Simulation summary

[PBEsol ΔSCF on r²SCAN+rVV10 geometries] Si0.5Ge0.5(100), with OH on each dimer's Si and H on its Ge, on alternate sides of the row, surface Si atom (bonded to O, Si and Ge, and to C of the adsorbate; 1.4 Å below the adsorbate-free surface's top heavy atom) beside reacted ZnEt2 (split into C2H5Zn (on Ge and O) and C2H5 (on Si)), coverage 0.82 per nm² (remark: its lab check passed, but had no case like this; one random arrangement of the alloy; other products may be lower): binding energy Eb of the silicon 2p3/2 level with respect to the vacuum level of the surface without adsorbates (calibrated to one measured line) = 104.77 eV, XPS chemical shift of Si 2p3/2 from the substrate component = 1.01 eV
[r²SCAN ΔSCF on r²SCAN+rVV10 geometries] bare Pt(111), Si atom (bonded to N and 3 C) of intact adsorbed SiMe3(NMe2), coverage 0.94 per nm² (remark: its lab check passed, but had no case like this): Si 2p3/2 BE (vs. EF, one-point calibration to experiment) = 100.58 eV
[r²SCAN ΔSCF on r²SCAN+rVV10 geometries] bare β-Si3N4(0001), surface Si atom (bonded to 3 N, and to O of the adsorbate; 0.3 Å below the adsorbate-free surface's top heavy atom) beside intact adsorbed H2O2, coverage 0.67 per nm² (remark: its lab check passed, but had no case like this; the surface is metastable, as it has a lower form; at best metastable, as a reacted form is lower): binding energy Eb of the silicon 2p3/2 level with respect to the vacuum level of the surface without adsorbates (calibrated to one measured line) = 107.32 eV, XPS chemical shift of Si 2p3/2 from the substrate component = 0.51 eV, initial-state part of BE(Si 2p3/2) − BE(substrate Si 2p3/2) = 0.38 eV, final-state (screening) contribution to the Si 2p3/2 binding energy shift from the substrate line = 0.13 eV
[RPBE ΔSCF on r²SCAN+rVV10 geometries] Ru(0001), with a quarter layer of O in hcp hollows (2×2), Si atom (in Cl3Si; bonded to 3 Cl, and to O of the surface) of the adsorbed product of the step Si2Cl6 → SiCl3* + SiCl3* (SiCl3 = trichlorosilyl), coverage 0.99 per nm² (remark: its lab check passed, but had no case like this; the product may have lower forms): Si 2p3/2 BE (vs. EF, one-point calibration to experiment) = 102.24 eV